[r2SCAN+U] spinel Rh₂MgO₄, temperature: 300: r²SCAN+U Boltzmann transport lattice thermal conductivity κ_lat along [001] at room temperature = 55.97 W/(m K)
[DFT (r2SCAN)] InNi₂La₄B₆ in No. 166: V/N = 16 Å^3/atom
[Boltzmann equation in r2SCAN+U] MoLaO₃ in No. 62 (remark: without scattering by spins): κ_L,max/κ_L,min at room temperature from the r²SCAN+U phonon BTE = 1.08, lattice thermal conductivity along the least conductive direction at room temperature (BTE, r2SCAN+U) = 5.01 W/(m K), directionally averaged κ_L at room temperature (BTE, r2SCAN+U) = 5.23 W/(m K)
[AMSET without the carriers' screening of phonons (r2SCAN's bands fitted to HSE06's, with spin-orbit coupling)] ZnAl2O4 spinel in Fd-3m: electron mobility at 900 K (AMSET) = 13 cm2/V·s, peak n-type thermoelectric power factor S²σ at 900 K from AMSET = 2.3 μW/(cm K²), n-type Seebeck coefficient S (10¹⁹ cm⁻³, 900 K, AMSET) = -282 μV/K, zT_max (n-type, 900 K, assumed κ_lat) = 0.17, second-best-axis μ_n at 900 K computed with AMSET = 13 cm2/V·s, polar optical phonon scattering rate of electrons in the pure crystal at 900 K = 327.7 per ps
[DFT (r2SCAN)] CuAu-ordered Ga2AsP in P-4m2, (100) surface: E_surf = 0.8 J/m^2
[Meep, on r2SCAN+rVV10] Sc₄GeTe₃ in No. 65: wire-grid polarizer extinction ratio at 193 nm = 24.8 dB, optical transmission through the wire-grid polarizer (WGP) at 193 nm = 28 %
[DFT (r2SCAN)] RuCoSe₄ in No. 14: ΔH_f = -0.4 eV/atom
[phonons at Γ and the response to a field (r2SCAN+rVV10)] In₂Te₂Se in No. 9: relative permittivity ε_r (static, AMSET input) = 12.4, effective polar optical phonon energy ħω_po = 15 meV
[DFT (r2SCAN)] CaMg3GeN4 in Cm, (001) surface: E_surf = 1.5 J/m^2
[DD-RSH-CAM with spin-orbit coupling] hafnium disulfide in No. 164: calculated DD-RSH-CAM minimum direct gap minus fundamental gap = 0.87 eV
[AMSET (on HSE06's bands)] ZrCu₂Se₃ in No. 12, wavelength: 940, thickness: 600, diameter: 5, bias: 1.2, gap: HSE06, bands: hse06, shift: -0.08 (remark: with an input set by hand): electron mobility (μ_e) in the PD = 53.5 cm2/V·s, μ_h (photodiode) = 104.2 cm2/V·s
[r2SCAN+rVV10] Si₂S in No. 63, (010) slab: ionisation energy = 5.3 eV